Compound; Space group; Case; Functional; Remark; Result
gaseous GeF3Br; -; name: bromotrifluorogermane; binary-encounter-Bethe (BEB) theory on G0W0 levels//ωB97X-D3(BJ); not checked against measurements; position of the maximum in the electron ionisation cross-section 92 eV
WF₆ adsorbed at a fluorinated α-Al₂O₃(11̄02) surface carrying 8.2 singly coordinated and 8.2 bridging F atoms per nm²; -; intact molecule, surface coverage 0.82 nm^-2; r2SCAN+rVV10; "not checked against measurements; the surface is metastable, as it has a lower form; a bond of the surface opens"; adsorption energy (negative if bound) -0.99 eV
reaction Ti(N(CH3)2)3(Cp)* + H* → Ti(N(CH3)2)3* + CpH* on Si/Ti-terminated C54-TiSi2(131) (axes a < b < c); -; -; RPBE//rev-vdW-DF2; "this method puts whole depositions too far uphill; an adsorbate's ring lies on the surface, and has nearly left its metal"; reaction energy relative to isolated adsorbed species, without coadsorbate interactions -1.76 eV
Nb; Im-3m; Li migration by the interstitial mechanism; RPBE on r2SCAN geometries; the same calculation in r2SCAN missed its lab check; highest transition-state energy, with the substitutional dopant as the zero of energy 2.14 eV
Rh; Fm-3m; randomly placed Ti atoms on Rh sites, 5.8 per 100 lattice sites, atoms at rest, averaged over directions; PBEsol + Kubo-Greenwood; -; "ρ_res 16.0 uOhm cm; specific residual resistivity of the defects ρ_0/c 2.8 μΩ cm per % of sites"
Ti₅Si₃; P6₃/mcm; B trapped at a vacancy of Si; PBEsol on rescaled r2SCAN geometries; not checked against measurements; "log10 of the vacancy concentration per host atom required to trap 50% of the B at 100 °C -24.6; log10 of the vacancy concentration per host atom required to trap 50% of the B at 400 °C -14.2; log10 of the vacancy concentration per host atom required to trap 50% of the B at 800 °C -9.4"
Zn₂SnO₄ (P₄₁₂₂) with Zr replacing 12.5% of the Sn atoms, i.e. 1.5×10²¹ Zr atoms per cm³; -; periodically doped with neutral impurities, r2SCAN cell parameters from before doping, excluding SOC; r²SCAN; not checked against measurements; dopant scattering strength for electrons 1.69 eV from the band edge at scattering vector 0.81 Å⁻¹, as rms matrix element times cell volume 45 eV Å³
clean (0001) surface of β-Si₃N₄; -; "C atom (bonded to N and 3 C; C-N 1.48 Å, C-C 1.54 to 1.57 Å) of intact adsorbed W(NtBu)2(NMe2)2, coverage = 0.67/nm2"; PBEsol ΔSCF on r2SCAN+rVV10 geometries; "not checked against measurements; the surface is metastable, as it has a lower form; partly dissociated, with a bond stretched by over 18%"; core-level C 1s binding-energy shift (relative to C bonded to N and 3 C in gaseous W(NtBu)2(NMe2)2) 1.44 eV
monoclinic HfO2; P21/c; F on O's site next to Sc on Hf's site, in its lowest form at each charge; HSEsol; not checked against measurements; "trap level E_t − E_v (+/0) 0.18 eV; ∂(ε(+1/0) − E_VBM)/∂P 5 meV/GPa; shift per unit pressure of the (+1/0) trap depth measured from the conduction band edge, E_C − E_T 7 meV/GPa"
TS of the protolysis NbF₅(g) + PH₃(g) → Nb(PH₂)F₄(g) + HF(g); -; on the singlet surface; ωB97X-D3(BJ); -; "imaginary frequency magnitude 861 cm^-1; sum of Hirshfeld charges on the atoms of the first reactant -0.13 e"
Ga-Zn-O in the amorphous phase (Ga:Zn at. ratio 5:1); -; "O atom (bonded to 2 Ga and 1 Zn; 3.25 Å from the defect) at interstitial H (charge -1; as a hydroxyl; nearest metals Ga at 2.3 Å, Ga at 2.5 Å, Ga at 2.6 Å, Zn at 2.7 Å and Ga at 2.9 Å)"; r²SCAN; "not checked against measurements; a learned potential made the glass; metals trap two of the electrons; without the cell's charged background, about 0.2 eV higher per unit of positive charge; with the core hole its sign may differ"; "initial-state ΔBE(O 1s) vs. the O mean in the defect-free film -0.46 eV; initial-state O 1s core-level shift (CLS) from the same atom's binding energy in the pristine structure -0.21 eV"
amorphous Ga-Zn oxide (Ga:Zn = 2:1); -; "O atom (bonded to 1 Ga and 3 Zn; 3.76 Å from the defect) at interstitial H (charge +1; as a hydroxyl; nearest metals Ga at 2.3 Å, Zn at 2.6 Å, Zn at 2.6 Å, Ga at 3.1 Å and Zn at 3.1 Å)"; r²SCAN; "not checked against measurements; a learned potential made the glass; without the cell's charged background, about 0.2 eV higher per unit of positive charge; with the core hole its sign may differ"; "initial-state ΔBE(O 1s) vs. the O mean in the defect-free film -0.19 eV; initial-state O 1s core-level shift (CLS) from the same atom's binding energy in the pristine structure -0.08 eV"
α-cristobalite SiO2(101) with 4.9 single silanols per nm²; -; "C atom (in C4H11HfO3; bonded to 2 H, O and C; one of 2 alike) of the adsorbed product of the step O-Hf(OEt)3* + H2O → O-Hf(OH)(OEt)2* + EtOH (earlier: Hf(OEt)4 monomer binds at O-H and loses OEt as EtOH), coverage 0.61 per nm²"; HSE06 ΔSCF on r2SCAN+rVV10 geometries; "not checked against measurements; the product may have lower forms"; core-level C 1s binding-energy shift (relative to C bonded to 2 H, O and C in gaseous Hf(OEt)4) -0.09 eV
the aqueous cleavage of the Si-H bond of SiH2(CH3)-H (a cluster model of hydrogen-rich SiC or SiCO) by water; -; 3 further explicit waters, in pure water, direct path with no adduct; ωB97M-V/C-PCM//B3LYP-D4; this method missed its lab check; "ΔG‡(25 °C, largest rise from reactants or any earlier minimum) 145.4 kJ/mol; log10(k_Eyring/s⁻¹) per bond at 25 °C in pure water -12.7"
In-Ga-O in the amorphous phase (In:Ga at. ratio 1:2); -; "Ga atom (bonded to 4 O; 3.93 Å from the defect) at interstitial H (charge -1; as a hydroxyl; nearest metals Ga at 2.4 Å, Ga at 2.6 Å, In at 2.6 Å, Ga at 2.7 Å and In at 3.0 Å)"; HSE06 on r2SCAN geometries; "such values missed their lab check; a learned potential made the glass; metals trap two of the electrons, and in HSE06 such forms are almost never as stable as charge +1"; quadrupole interaction constant C_Q of the ⁷¹Ga nucleus 19.7 MHz
OH-terminated Si(111) (one OH per surface Si atom); -; "Zr atom (in Cl3Zr; bonded to 3 Cl, and to 3 O of the surface) of reacted ZrCl4 (split into Cl3Zr (on O) and Cl (with no bond to the surface)), coverage = 0.87/nm2"; r2SCAN ΔSCF on r2SCAN+rVV10 geometries; "its lab check passed, but had no case like this; an idealized termination; its calibration, in a metal, may not carry over; other products may be lower; less sure, as electrons probably drifted into a level that the hole pulls down; less sure for a transition metal in a compound"; Zr 3d5/2 core ionization energy (relative to the vacuum level of the surface with no adsorbate, calibrated using one experimental peak) 186.99 eV